Computed values

crystal & space group & case & functional & result \\
\hline
Co6 Ge2 Si1 & No. 189 & - & PBEsol & ΔE$_{f}$ -0.24 eV atom⁻¹ \\
Au8 Ti1 & No. 139 & V$_{Au}^{×}$ (next to 11 Au and 1 Ti), 27-atom cell & HSE06 & density of electronic states g(E) within roughly 0.4 eV on either side of the Fermi level 0.491 states/eV per atom \\